Relaxed structures from a DFT study of these cases:
- MoO2Cl2 adsorbed on a full inhibitor layer of butanal (bound by butanal → C4H7O* + ½ H2; 6.1 per nm²) on bare Co(0001)
- the reaction [C4H7O]* + MoO2Cl2 → Cl* + [C4H7O]MoO2Cl* at a full inhibitor layer of butanal (bound by butanal → C4H7O* + ½ H2; 6.1 per nm²) on bare Co(0001)
- the reaction MoO2Cl2 → MoO2Cl* + Cl* at a full inhibitor layer of butanal (bound by butanal → C4H7O* + ½ H2; 6.1 per nm²) on bare Co(0001)
- the reaction MoO2Cl2 → MoOCl2* + O* at a full inhibitor layer of butanal (bound by butanal → C4H7O* + ½ H2; 6.1 per nm²) on bare Co(0001)
- MoO2Cl2 adsorbed on a full inhibitor layer of butanal (bound by butanal → C4H7O* + ½ H2; 6.1 per nm²), less one molecule per cell, on bare Co(0001)
- the reaction [C4H7O]* + MoO2Cl2 → Cl* + [C4H7O]MoO2Cl* at a full inhibitor layer of butanal (bound by butanal → C4H7O* + ½ H2; 6.1 per nm²), less one molecule per cell, on bare Co(0001)
- the reaction MoO2Cl2 → MoO2Cl2* (between the inhibitors) at a full inhibitor layer of butanal (bound by butanal → C4H7O* + ½ H2; 6.1 per nm²), less one molecule per cell, on bare Co(0001)

They can include metastable forms and reference structures, such as a clean host or a free molecule. Learned potentials proposed many of the starting structures, and made any amorphous part.

A slab (C36Cl2Co112H63MoO11, net moment 197.1 μB), relaxed in r2SCAN+rVV10 with the first 56 atoms held:
225
Lattice="13.0347 0 0 -6.5174 11.2884 0 0 0 30" pbc="T T F"
Co 3.724 0.537 6
Co 10.242 0.537 6
Co -0.466 1.344 6
Co 6.052 1.344 6
Co 1.862 2.15 6
Co 8.38 2.15 6
Co 4.19 2.957 6
Co 10.707 2.957 6
Co 0 3.763 6
Co 6.517 3.763 6
Co 2.328 4.569 6
Co 8.845 4.569 6
Co -1.862 5.375 6
Co 4.655 5.375 6
Co 0.465 6.182 6
Co 6.983 6.182 6
Co -3.724 6.988 6
Co 2.793 6.988 6
Co -1.397 7.794 6
Co 5.121 7.794 6
Co 0.931 8.601 6
Co 7.448 8.601 6
Co -3.259 9.407 6
Co 3.259 9.407 6
Co -0.931 10.213 6
Co 5.586 10.213 6
Co -5.121 11.02 6
Co 1.397 11.02 6
Co 5.121 0.269 8.001
Co 11.638 0.269 8.001
Co 0.931 1.075 8.001
Co 7.448 1.075 8.001
Co 3.259 1.881 8.001
Co 9.776 1.881 8.001
Co -0.931 2.688 8.001
Co 5.586 2.688 8.001
Co 1.397 3.494 8.001
Co 7.914 3.494 8.001
Co 3.724 4.3 8.001
Co 10.242 4.3 8.001
Co -0.465 5.107 8.001
Co 6.052 5.107 8.001
Co 1.862 5.913 8.001
Co 8.38 5.913 8.001
Co -2.328 6.719 8.001
Co 4.19 6.719 8.001
Co 0 7.526 8.001
Co 6.517 7.526 8.001
Co -4.19 8.332 8.001
Co 2.328 8.332 8.001
Co -1.862 9.138 8.001
Co 4.655 9.138 8.001
Co 0.466 9.945 8.001
Co 6.983 9.945 8.001
Co -3.724 10.751 8.001
Co 2.793 10.751 8.001
Co 10.242 0.542 10.034
Co -0.461 1.344 10.017
Co 6.059 1.361 10.042
Co 1.871 2.158 10.046
Co 8.364 2.162 10.04
Co 10.694 2.955 10.028
Co 0.004 3.783 10.023
Co -1.851 5.378 10.031
Co 4.676 5.383 10.033
Co 0.939 8.605 10.043
Co 3.254 9.396 10.044
Co 3.717 0.54 10.084
Co 4.204 2.969 10.066
Co 6.516 3.774 10.087
Co 2.341 4.58 10.054
Co 8.823 4.593 10.072
Co 0.458 6.197 10.08
Co 7.009 6.171 10.085
Co -3.726 7.011 10.107
Co 2.807 7.005 10.077
Co -1.389 7.814 10.053
Co 5.16 7.776 10.054
Co 7.49 8.596 10.119
Co -3.26 9.41 10.125
Co -0.921 10.221 10.064
Co 5.601 10.199 10.055
Co -5.098 11.004 10.086
Co 1.383 11.03 10.062
Co 11.625 0.228 11.937
Co 0.891 1.105 11.916
Co 10.248 4.323 11.909
Co 4.631 9.123 11.945
Co 2.786 10.753 11.919
Co 5.125 0.311 12.006
Co 9.809 1.876 12.014
Co 3.266 1.95 12.009
Co -0.964 2.656 11.956
Co 5.601 2.677 12.018
Co 7.938 3.439 12.008
Co 1.36 3.515 12.002
Co 3.707 4.366 12.033
Co -0.482 5.067 12.016
Co 1.834 5.953 11.964
Co -2.309 6.73 11.962
Co 4.208 6.725 11.99
Co 6.529 7.482 11.994
Co -1.853 9.148 12.01
Co 0.469 9.915 12.012
Co 6.978 9.952 12.04
Co 7.482 1.041 12.056
Co 6.031 5.074 12.071
Co -0.004 7.53 12.065
Co 2.324 8.332 12.1
Co 8.45 5.88 12.176
Co -3.683 10.785 12.16
Co -4.222 8.276 12.266
C 11.094 1.994 13.489
O 2.364 2.704 13.629
C 2.644 3.989 13.594
O -2.553 9.888 13.738
C -2.187 11.141 13.675
C 7.487 0.353 13.82
C 5.683 4.399 13.837
C -0.52 6.922 13.76
C 3.053 8.091 13.835
O 8.356 3.802 13.93
C 8.769 4.992 13.85
O -0.63 5.665 13.938
O 4.003 7.262 13.875
Cl 1.116 0.107 13.956
O 11.331 0.692 13.958
O 5.524 3.158 13.963
O 6.686 7.71 13.964
C 7.851 8.169 13.958
O 0.657 10.432 13.96
H -2.215 3.921 14.318
C 11.048 2.919 14.655
H -0.366 8.771 14.839
H 3.528 1.371 14.879
C 2.453 4.68 14.921
H 1.536 5.282 14.864
C 4.315 0.616 14.969
H 5.233 1.202 15.028
H 8.855 1.437 14.956
H 7.255 2.069 15.027
H -0.054 3.717 14.985
H 3.258 5.403 15.05
H -2.598 5.661 14.97
C -0.76 7.766 14.985
H -1.849 7.893 15.027
C 7.812 1.13 15.067
C 5.829 5.189 15.114
C 9.357 5.556 15.133
H 6.806 5.669 15.063
H 5.148 6.04 15.083
H 9.011 6.575 15.232
H 1.567 8.726 15.224
C 2.651 8.664 15.171
H 2.975 9.71 15.15
H 10.23 2.579 15.293
C -4.657 8.609 15.317
H -4.749 9.693 15.315
H -0.105 2.061 15.359
H -3.581 8.448 15.369
O 5.368 9.678 15.358
C -0.702 2.985 15.467
Mo 11.983 0.04 15.658
H 1.549 3.033 15.986
H 3.255 3.062 16.079
C 2.383 3.715 16.105
H 0.802 6.956 16.223
H 4.322 7.789 16.182
H -3.393 10.61 16.199
C -2.414 11.08 16.232
H 9.505 3.759 16.3
C -0.272 7.137 16.285
H -1.687 10.264 16.265
C 7.61 0.394 16.387
H 6.398 3.556 16.39
H 4.707 3.872 16.365
C 5.669 4.368 16.386
C 9.07 4.747 16.397
H -0.732 6.154 16.399
H 2.821 6.933 16.43
C 3.258 7.931 16.365
H 1.775 10.836 16.439
H 0.087 11.265 16.422
H 8.002 4.566 16.468
H 7.608 6.975 16.508
C 7.658 8.062 16.548
H 6.623 8.399 16.546
O 10.666 0.441 16.652
C -0.915 3.317 16.936
H -1.232 4.351 17.046
Cl 0.628 0.355 17.226
H 11.354 2.68 17.381
C 2.296 4.424 17.447
H -0.104 8.991 17.397
C 4.19 0.641 17.493
H 5.121 1.208 17.541
H 3.363 1.353 17.535
H -0.002 3.183 17.511
H 1.407 5.056 17.506
C -0.577 8.011 17.491
C 7.848 1.294 17.593
H 8.856 1.711 17.575
H 7.14 2.124 17.628
H 3.163 5.059 17.626
H -2.52 5.889 17.581
H 5.129 6.068 17.629
H -1.651 8.18 17.594
C 5.777 5.189 17.666
C 9.559 5.375 17.699
C 3.062 8.656 17.69
H 3.539 9.637 17.679
H 6.79 5.546 17.849
C -4.685 8.496 17.835
H -3.653 8.147 17.87
H 2.006 8.804 17.921
H -4.672 9.578 17.936
H 8.855 6.101 18.094
H 2.242 3.701 18.265
H 4.131 0.017 18.388
H -0.219 7.553 18.416
H 7.742 0.73 18.522
H 5.482 4.591 18.531
H 9.694 4.605 18.461
H 3.499 8.079 18.509
H 7.834 8.09 18.709

A slab (C32Cl2Co112H56MoO10, net moment 198 μB), relaxed in r2SCAN+rVV10 with the first 56 atoms held:
213
Lattice="13.0347 0 0 -6.5174 11.2884 0 0 0 27.5" pbc="T T F"
Co 3.724 0.537 6
Co 10.242 0.537 6
Co -0.466 1.344 6
Co 6.052 1.344 6
Co 1.862 2.15 6
Co 8.38 2.15 6
Co 4.19 2.957 6
Co 10.707 2.957 6
Co 0 3.763 6
Co 6.517 3.763 6
Co 2.328 4.569 6
Co 8.845 4.569 6
Co -1.862 5.375 6
Co 4.655 5.375 6
Co 0.465 6.182 6
Co 6.983 6.182 6
Co -3.724 6.988 6
Co 2.793 6.988 6
Co -1.397 7.794 6
Co 5.121 7.794 6
Co 0.931 8.601 6
Co 7.448 8.601 6
Co -3.259 9.407 6
Co 3.259 9.407 6
Co -0.931 10.213 6
Co 5.586 10.213 6
Co -5.121 11.02 6
Co 1.397 11.02 6
Co 5.121 0.269 8.001
Co 11.638 0.269 8.001
Co 0.931 1.075 8.001
Co 7.448 1.075 8.001
Co 3.259 1.881 8.001
Co 9.776 1.881 8.001
Co -0.931 2.688 8.001
Co 5.586 2.688 8.001
Co 1.397 3.494 8.001
Co 7.914 3.494 8.001
Co 3.724 4.3 8.001
Co 10.242 4.3 8.001
Co -0.465 5.107 8.001
Co 6.052 5.107 8.001
Co 1.862 5.913 8.001
Co 8.38 5.913 8.001
Co -2.328 6.719 8.001
Co 4.19 6.719 8.001
Co 0 7.526 8.001
Co 6.517 7.526 8.001
Co -4.19 8.332 8.001
Co 2.328 8.332 8.001
Co -1.862 9.138 8.001
Co 4.655 9.138 8.001
Co 0.466 9.945 8.001
Co 6.983 9.945 8.001
Co -3.724 10.751 8.001
Co 2.793 10.751 8.001
Co 3.728 0.549 10.042
Co 10.245 0.529 10.033
Co 6.052 1.358 10.03
Co -1.387 7.785 10.044
Co -3.253 9.404 10.034
Co -0.908 10.212 10.025
Co 5.576 10.213 9.993
Co -5.112 11.021 10.012
Co -0.475 1.345 10.06
Co 1.882 2.161 10.056
Co 8.384 2.177 10.056
Co 4.211 2.974 10.083
Co 10.726 2.975 10.073
Co 0.015 3.764 10.06
Co 6.526 3.78 10.099
Co 2.343 4.563 10.075
Co 8.849 4.582 10.09
Co -1.853 5.363 10.069
Co 4.657 5.378 10.061
Co 0.457 6.182 10.066
Co 6.981 6.184 10.059
Co -3.717 7.008 10.065
Co 2.819 6.993 10.064
Co 5.146 7.8 10.092
Co 0.945 8.59 10.059
Co 7.46 8.595 10.092
Co 3.266 9.415 10.097
Co 1.402 11.027 10.074
Co 5.129 0.249 11.929
Co 0.925 1.068 11.908
Co 9.788 1.855 11.914
Co 1.84 5.91 11.928
Co -1.858 9.142 11.939
Co 6.962 10.011 11.947
Co -3.714 10.734 11.932
Co 11.61 0.234 12.01
Co 7.436 1.09 11.986
Co 3.305 1.845 12.019
Co 5.611 2.648 12.033
Co 1.424 3.486 12.047
Co 8.4 5.945 11.994
Co -2.326 6.73 11.958
Co -0.029 7.519 12.039
Co 2.334 8.304 12.016
Co 4.687 9.126 12.048
Co 0.45 9.877 12.018
Co -0.915 2.65 12.068
Co 7.936 3.464 12.096
Co 3.722 4.303 12.088
Co 10.291 4.272 12.095
Co -0.458 5.059 12.054
Co 6.049 5.106 12.064
Co 4.262 6.713 12.084
Co 6.564 7.505 12.092
Co -4.178 8.358 12.086
Co 2.781 10.737 12.057
C 7.995 0.398 13.62
C 2.747 3.735 13.64
C 9.174 5.325 13.603
C 3.987 8.467 13.648
C -5.334 9.491 13.574
O 2.412 2.461 13.688
O 9.065 4.025 13.743
O 3.153 7.464 13.726
O 1.509 10.377 13.682
C -1.07 1.904 13.795
C 5.963 4.391 13.799
C -0.127 6.932 13.805
O 7.626 8.202 13.772
O 11.413 0.779 13.954
O 5.919 3.143 13.972
O -0.252 5.696 14.012
H -2.802 9.926 14.438
H 1.581 0.102 14.459
H -2.88 6.976 14.517
H 0.478 8.76 14.717
C -4.9 10.334 14.745
H 8.375 2.139 14.821
C -3.476 6.11 14.831
H 6.57 6.177 14.791
H 5.016 9.951 14.796
C 8.262 1.061 14.938
H -0.555 3.644 14.911
C 2.567 4.465 14.941
H 3.037 5.448 14.875
C 4.269 9.174 14.948
C -0.536 2.561 15.039
H 1.491 4.663 15.041
C 6.046 5.25 15.036
C -0.04 7.845 15.006
H 0.53 2.29 15.061
H 8.629 6.568 15.198
H -1.077 8.15 15.218
H 3.323 9.69 15.175
H 9.215 0.657 15.308
H 5.015 5.556 15.253
C -3.504 9.989 15.283
H -5.635 10.179 15.548
H 6.242 1.276 15.642
H -1.787 5.066 15.629
H 3.657 0.71 15.744
H -3.54 9.003 15.75
C 7.147 0.742 15.944
H 0.4 10.962 15.897
H 4.096 3.404 16.03
H 7.682 4.267 16.005
C -2.787 5.349 15.959
H 1.618 6.921 15.993
H 5.653 7.886 15.974
C 4.644 8.275 16.125
H 2.492 2.749 16.234
C 3.049 3.686 16.165
H 9.712 4.419 16.161
C 6.654 4.55 16.247
C 0.601 7.231 16.246
H 3.964 7.419 16.164
C -1.215 2.124 16.334
H 10.751 2.352 16.274
C -3.015 11.046 16.26
H 11.898 1.038 16.44
H 6.125 3.612 16.429
H 0.06 6.327 16.539
H -2.071 10.754 16.724
H -2.234 7.157 17.034
H 1.212 9.116 17.121
H -3.742 11.219 17.06
C -2.711 6.192 17.224
H 7.097 6.391 17.312
C 7.552 1.119 17.362
H 7.826 2.175 17.429
H -0.64 3.903 17.433
C 2.868 4.492 17.444
H 3.393 5.45 17.387
C 0.639 8.226 17.397
C 4.583 9.045 17.436
H 5.235 9.922 17.406
C -0.594 2.816 17.539
C 6.62 5.426 17.491
O 7.814 8.658 17.462
H 1.813 4.709 17.623
H 9.327 6.396 17.616
H 3.568 9.394 17.642
H 8.416 0.534 17.689
H 0.456 2.537 17.652
H -0.366 8.555 17.675
H 5.593 5.627 17.803
H -2.14 5.691 18.008
H 6.738 0.939 18.067
H 3.253 3.953 18.312
H 7.13 4.946 18.328
H 1.105 7.791 18.284
H 4.899 8.421 18.276
H -1.109 2.546 18.463
Mo -5.008 9.088 19.088
Cl -5.796 11.195 19.419
Cl -2.791 9.106 19.583
O 7.221 7.986 20.077

A slab (C32Cl2Co112H56MoO10, net moment 198.9 μB), relaxed in r2SCAN+rVV10 with the first 56 atoms held:
213
Lattice="13.0347 0 0 -6.5174 11.2884 0 0 0 27.5" pbc="T T F"
Co 3.724 0.537 6
Co 10.242 0.537 6
Co -0.466 1.344 6
Co 6.052 1.344 6
Co 1.862 2.15 6
Co 8.38 2.15 6
Co 4.19 2.957 6
Co 10.707 2.957 6
Co 0 3.763 6
Co 6.517 3.763 6
Co 2.328 4.569 6
Co 8.845 4.569 6
Co -1.862 5.375 6
Co 4.655 5.375 6
Co 0.465 6.182 6
Co 6.983 6.182 6
Co -3.724 6.988 6
Co 2.793 6.988 6
Co -1.397 7.794 6
Co 5.121 7.794 6
Co 0.931 8.601 6
Co 7.448 8.601 6
Co -3.259 9.407 6
Co 3.259 9.407 6
Co -0.931 10.213 6
Co 5.586 10.213 6
Co -5.121 11.02 6
Co 1.397 11.02 6
Co 5.121 0.269 8.001
Co 11.638 0.269 8.001
Co 0.931 1.075 8.001
Co 7.448 1.075 8.001
Co 3.259 1.881 8.001
Co 9.776 1.881 8.001
Co -0.931 2.688 8.001
Co 5.586 2.688 8.001
Co 1.397 3.494 8.001
Co 7.914 3.494 8.001
Co 3.724 4.3 8.001
Co 10.242 4.3 8.001
Co -0.465 5.107 8.001
Co 6.052 5.107 8.001
Co 1.862 5.913 8.001
Co 8.38 5.913 8.001
Co -2.328 6.719 8.001
Co 4.19 6.719 8.001
Co 0 7.526 8.001
Co 6.517 7.526 8.001
Co -4.19 8.332 8.001
Co 2.328 8.332 8.001
Co -1.862 9.138 8.001
Co 4.655 9.138 8.001
Co 0.466 9.945 8.001
Co 6.983 9.945 8.001
Co -3.724 10.751 8.001
Co 2.793 10.751 8.001
Co 6.047 1.355 10.024
Co 8.399 2.155 10.035
Co -0.006 3.766 10.023
Co 2.353 4.566 10.037
Co -1.86 5.36 10.043
Co 6.982 6.183 10.025
Co -1.38 7.786 10.047
Co -3.251 9.399 10.031
Co -0.907 10.212 10.035
Co 5.589 10.201 10.016
Co -5.109 11.029 10.038
Co 10.249 0.536 10.063
Co 3.73 0.555 10.068
Co -0.442 1.354 10.07
Co 1.877 2.161 10.093
Co 4.196 2.963 10.087
Co 10.726 2.967 10.089
Co 6.53 3.769 10.054
Co 8.85 4.582 10.081
Co 4.653 5.388 10.097
Co 0.454 6.178 10.066
Co -3.721 7.004 10.066
Co 2.815 7.004 10.066
Co 5.141 7.798 10.07
Co 0.939 8.593 10.076
Co 7.47 8.604 10.087
Co 3.268 9.427 10.107
Co 1.415 11.019 10.095
Co 5.134 0.236 11.948
Co 1.837 5.894 11.909
Co -2.329 6.727 11.937
Co -1.849 9.121 11.949
Co -3.69 10.696 11.93
Co 11.722 0.224 12.009
Co 0.975 1.034 12.045
Co 7.397 1.11 11.963
Co 9.742 1.89 11.971
Co 5.606 2.682 12.016
Co 7.911 3.444 12.027
Co 1.363 3.539 11.987
Co -0.496 5.064 12.035
Co 6.067 5.094 12.021
Co 8.378 5.905 12.004
Co 6.55 7.482 12.023
Co 2.326 8.305 12.024
Co 4.69 9.106 12.044
Co 6.98 9.981 11.991
Co 3.274 1.803 12.1
Co -0.934 2.632 12.079
Co 3.703 4.322 12.06
Co 10.248 4.299 12.071
Co 4.218 6.726 12.117
Co -0.026 7.505 12.07
Co -4.178 8.33 12.105
Co 0.465 9.903 12.058
Co 2.808 10.714 12.132
C 7.356 0.324 13.644
O 10.379 0.797 13.571
C 11.383 1.656 13.562
C 5.249 4.556 13.609
C 9.027 5.174 13.623
C -5.378 9.319 13.611
C 1.809 2.964 13.678
O 4.67 3.378 13.701
O 8.973 3.876 13.741
O 7.536 8.022 13.733
C 3.951 8.539 13.667
O 2.045 1.69 13.762
C -0.197 6.835 13.812
O 3.159 7.509 13.777
O 1.52 10.518 13.773
O -0.48 5.624 14.011
H -3.014 6.783 14.588
H -2.894 9.444 14.563
H 6.005 6.201 14.729
H 0.637 8.566 14.749
H -4.92 11.115 14.662
H 5.754 1.148 14.771
H 2.519 4.63 14.754
H 5.039 10.006 14.769
C 6.825 0.947 14.906
H 7.283 1.945 14.946
C -1.148 2.023 14.936
H -0.849 3.076 14.923
C 5.444 5.282 14.912
C 9.368 5.948 14.87
C 4.233 9.29 14.946
C -4.948 10.044 14.855
C 1.902 3.747 14.956
C 0.036 7.701 15.031
H -0.221 1.454 15.093
H 0.907 4.169 15.141
H 3.323 9.886 15.111
H 8.439 6.441 15.189
H 4.451 5.585 15.275
H -0.956 8.096 15.305
C -3.59 9.579 15.404
H 7.101 4.088 15.574
H 7.32 9.853 15.619
H -2.141 4.679 15.676
H 3.774 0.227 15.844
H 9.97 2.269 15.872
H 3.404 2.575 15.936
H 1.63 6.562 15.891
H -3.71 8.608 15.886
C 6.139 4.425 15.973
C 9.967 5.147 16.017
H 10.672 0.681 16.095
C 10.909 1.746 16.074
H 5.474 7.937 16.08
H 0.066 10.5 16.148
C 7.098 0.176 16.189
C 2.414 2.98 16.168
H 5.544 3.527 16.155
C 0.66 6.957 16.209
C 4.512 8.445 16.187
H 9.287 4.336 16.292
H 3.744 7.672 16.281
H 1.649 11.238 16.252
H 1.769 2.115 16.356
C -3.016 10.599 16.374
H 0.04 6.094 16.468
H -2.132 10.214 16.886
H -2.151 6.869 16.98
H 6.951 6.094 17.1
H -3.745 10.879 17.14
H 3.116 4.734 17.236
C -2.808 6.032 17.227
H 1.469 8.721 17.171
C 6.354 5.195 17.267
C 6.661 0.957 17.42
H 5.598 1.21 17.374
C 11.495 2.176 17.411
H -1.29 3.241 17.409
C 2.476 3.863 17.405
C 0.84 7.863 17.418
C 4.535 9.315 17.437
H 5.311 10.083 17.369
H 7.22 1.893 17.506
H -0.625 1.622 17.634
H 9.295 6.456 17.604
O 7.59 8.4 17.646
H 3.578 9.823 17.584
H 1.484 4.235 17.675
H 5.403 5.515 17.702
H -0.12 8.245 17.776
H 6.869 4.583 18.011
H -2.34 5.474 18.041
H 10.795 1.999 18.23
H 1.314 7.329 18.244
H 6.826 0.383 18.334
H 2.873 3.318 18.263
H 4.738 8.718 18.328
Mo -4.95 8.921 19.183
O -3.279 8.747 19.345
Cl -5.557 11.094 19.495
Cl 7.008 7.684 20.751

A slab (C32Co112H56O8, net moment 198.5 μB), relaxed in r2SCAN+rVV10 with the first 56 atoms held:
208
Lattice="13.0347 0 0 -6.5174 11.2884 0 0 0 25" pbc="T T F"
Co 3.724 0.537 6
Co 10.242 0.537 6
Co -0.466 1.344 6
Co 6.052 1.344 6
Co 1.862 2.15 6
Co 8.38 2.15 6
Co 4.19 2.957 6
Co 10.707 2.957 6
Co 0 3.763 6
Co 6.517 3.763 6
Co 2.328 4.569 6
Co 8.845 4.569 6
Co -1.862 5.375 6
Co 4.655 5.375 6
Co 0.465 6.182 6
Co 6.983 6.182 6
Co -3.724 6.988 6
Co 2.793 6.988 6
Co -1.397 7.794 6
Co 5.121 7.794 6
Co 0.931 8.601 6
Co 7.448 8.601 6
Co -3.259 9.407 6
Co 3.259 9.407 6
Co -0.931 10.213 6
Co 5.586 10.213 6
Co -5.121 11.02 6
Co 1.397 11.02 6
Co 5.121 0.269 8.001
Co 11.638 0.269 8.001
Co 0.931 1.075 8.001
Co 7.448 1.075 8.001
Co 3.259 1.881 8.001
Co 9.776 1.881 8.001
Co -0.931 2.688 8.001
Co 5.586 2.688 8.001
Co 1.397 3.494 8.001
Co 7.914 3.494 8.001
Co 3.724 4.3 8.001
Co 10.242 4.3 8.001
Co -0.465 5.107 8.001
Co 6.052 5.107 8.001
Co 1.862 5.913 8.001
Co 8.38 5.913 8.001
Co -2.328 6.719 8.001
Co 4.19 6.719 8.001
Co 0 7.526 8.001
Co 6.517 7.526 8.001
Co -4.19 8.332 8.001
Co 2.328 8.332 8.001
Co -1.862 9.138 8.001
Co 4.655 9.138 8.001
Co 0.466 9.945 8.001
Co 6.983 9.945 8.001
Co -3.724 10.751 8.001
Co 2.793 10.751 8.001
Co 6.047 1.352 10.023
Co 8.397 2.155 10.032
Co -0.006 3.767 10.023
Co 2.352 4.567 10.034
Co -1.86 5.36 10.041
Co 6.983 6.183 10.024
Co -1.38 7.785 10.049
Co -3.249 9.398 10.033
Co -0.907 10.209 10.038
Co 5.59 10.204 10.015
Co -5.107 11.03 10.038
Co 10.25 0.534 10.066
Co 3.731 0.554 10.07
Co -0.444 1.353 10.068
Co 1.877 2.162 10.089
Co 4.195 2.964 10.085
Co 10.726 2.967 10.087
Co 6.531 3.768 10.051
Co 8.85 4.581 10.082
Co 4.653 5.388 10.095
Co 0.453 6.178 10.066
Co -3.722 7.007 10.071
Co 2.814 7.005 10.066
Co 5.142 7.798 10.068
Co 0.939 8.593 10.078
Co 7.472 8.606 10.089
Co 3.267 9.429 10.108
Co 1.415 11.017 10.098
Co 1.838 5.895 11.908
Co -2.329 6.725 11.938
Co -3.691 10.691 11.931
Co 5.132 0.23 11.951
Co 11.719 0.229 12.018
Co 0.973 1.031 12.033
Co 7.394 1.11 11.958
Co 9.738 1.891 11.965
Co 5.603 2.682 12.009
Co 7.91 3.444 12.027
Co 1.364 3.538 11.985
Co -0.496 5.061 12.036
Co 6.067 5.092 12.014
Co 8.377 5.904 12.006
Co 6.551 7.484 12.017
Co 2.329 8.305 12.025
Co -1.849 9.117 11.955
Co 4.695 9.11 12.036
Co 6.978 9.981 11.991
Co 3.271 1.801 12.098
Co -0.936 2.631 12.076
Co 3.705 4.324 12.061
Co 10.249 4.298 12.072
Co 4.215 6.728 12.109
Co -0.024 7.501 12.073
Co -4.176 8.332 12.129
Co 0.462 9.903 12.068
Co 2.807 10.715 12.145
C 7.289 0.291 13.627
O 10.358 0.821 13.579
C 11.388 1.651 13.561
C 5.245 4.546 13.596
C 9.041 5.165 13.615
C 7.652 9.315 13.61
C 1.817 2.953 13.668
O 4.682 3.36 13.704
O 8.985 3.866 13.746
O 7.523 8.016 13.745
C 3.953 8.575 13.662
O 2.041 1.675 13.755
C -0.172 6.822 13.811
O 3.188 7.524 13.785
O 1.514 10.524 13.78
O -0.468 5.617 14.026
H -3.004 6.782 14.576
H -4.819 11.098 14.643
H 5.617 1.073 14.699
H 2.548 4.615 14.738
H 5.994 6.204 14.692
H 0.676 8.564 14.721
H 4.949 10.123 14.737
C 6.683 0.879 14.876
C -1.127 2.011 14.933
H -0.821 3.061 14.919
C 1.931 3.735 14.947
C 5.442 5.284 14.893
C 9.379 5.946 14.86
H -2.969 9.329 14.85
C 4.231 9.327 14.943
C -4.992 10.046 14.868
H 7.129 1.881 14.957
C 0.094 7.692 15.023
H -0.202 1.436 15.083
H 0.939 4.158 15.149
H 8.444 6.434 15.166
H 3.282 9.818 15.202
H 4.451 5.583 15.263
H -0.892 8.075 15.332
H 7.113 4.1 15.543
H 7.171 9.999 15.538
C -3.774 9.46 15.587
H -2.139 4.675 15.675
H 1.723 6.558 15.815
H 10 2.28 15.881
H 3.439 2.543 15.891
H 5.664 8.012 15.862
C 6.16 4.45 15.955
C 9.977 5.158 16.015
H -4.014 8.468 15.972
H 10.681 0.684 16.102
C 10.934 1.747 16.078
C 2.46 2.96 16.146
C 4.701 8.467 16.113
H -0.153 10.433 16.105
C 6.907 0.093 16.16
H 5.568 3.557 16.174
C 0.771 6.956 16.176
H 1.45 11.124 16.243
H 3.51 0.057 16.316
H 1.807 2.105 16.348
H 9.291 4.36 16.312
H 3.994 7.648 16.273
H 0.163 6.097 16.474
C -3.3 10.369 16.71
H -2.085 6.869 16.932
H 7 6.142 17.021
H 1.64 8.724 17.076
H 3.208 4.706 17.195
C 6.402 5.249 17.227
C -2.764 6.058 17.208
H -2.439 9.944 17.232
H 5.418 1.173 17.32
H 5.548 10.114 17.251
C 6.47 0.884 17.386
C 11.532 2.174 17.41
H -1.24 3.236 17.402
C 2.562 3.843 17.382
C 1.017 7.873 17.364
C 4.838 9.293 17.386
H -4.09 10.533 17.449
H 7.058 1.8 17.486
H -0.589 1.613 17.629
H -3.679 6.515 17.596
H 1.582 4.227 17.675
H 5.46 5.583 17.67
H 3.881 9.735 17.674
H 0.078 8.274 17.759
H 6.934 4.657 17.975
H -2.301 5.5 18.025
H 10.835 2.009 18.235
H 2.976 3.295 18.231
H 1.523 7.345 18.176
H 5.19 8.682 18.22
H 6.598 0.302 18.301
